Simulation summary

crystal & case & functional & remark & Li 1s core-level binding energy shift relative to substitutional Li on the Ga site in charge state -2 [eV] & initial-state Li 1s binding-energy shift with respect to the Li_Ga defect with charge -2 [eV] & final-state contribution to the Li 1s core-level shift relative to Li on the Ga site in charge state -2 [eV] \\
\hline
monoclinic Ga₂O₃ & C–Li complex (C_O–Liᵢ), charge +1, on the O site with 3 Ga at 1.84 to 1.94 Å, atom: Li with 3 O at 1.75 to 1.87 Å and 4 Ga at 2.42 to 2.56 Å, part of the defect & r2SCAN ΔSCF & such values missed their lab check, which had only other elements & 2.29 & 2.76 & -0.47 \\